DFT results

We ran HSE06 on Ge on Al's site next to a vacancy of Al in wurtzite AlN (space group P63mc) (charge +1, spin 3/2, about Cs symmetry, nucleus: Al with 4 N at 1.87 to 1.90 Å, 4.61 Å from the atom with the most spin) (remark: the isotropic part lacks core polarization) and found that its a_iso(²⁷Al) is -9.41 MHz and its ²⁷Al anisotropic hyperfine constant b (A∥ = a + 2b) is 0.32 MHz.